Ag4Au5Cu6 (space group R3) by BLYP (remark: doubtful: it includes the strain energy of another functional's geometry) → alloy formation enthalpy from the P-3m1 parent compounds Au3Cu2 and Ag3Cu2 -16.23 meV atom⁻¹